Simulation summary

At the r2SCAN level, orthorhombic Ba4Pt3Au in Pmm2 shows an absorption of a small sphere in water (400 to 700 nm) of 14 μm²/μm³ and an absorption of a small sphere in water (700 to 1350 nm) of 5.0 μm²/μm³.

At the r2SCAN level, Pd3Bi2S2 in C2/m shows an absorption of a small sphere in water (400 to 700 nm) of 16 μm²/μm³ and an absorption of a small sphere in water (700 to 1350 nm) of 5.5 μm²/μm³.